HSE06 gives CsTmO2 in P63/mmc (remark: 4f levels left out) a calculated band-gap energy of 4.1 eV.

r2SCAN+U+rVV10 predicts that LaY4CoI8 in P4/m has a calculated band-gap energy of 0.1 eV.

r2SCAN gives K2CoH5 in I4mm a calculated band-gap energy of 1.2 eV.

DD-r2SCANH with spin-orbit coupling predicts that NaRaSF in P4/nmm has a calculated band-gap energy of 5.2 eV.